Simulation summary

According to HSE06 with spin-orbit coupling, CdSb2Po2I4 in P3m1 has a HSE06 Rashba coefficient α_R at the VBM of 3.90 eV Å, an overall uniaxial spin fraction at the conduction band minimum in HSE06 of 50 %, a difference between the minimum direct gap and the fundamental gap (HSE06+SOC) of 0.01 eV, an overall proportion of VBM spin polarization along one axis from HSE06 of 50 % and a valley splitting at the valence band maximum (HSE06) of 0.000 meV.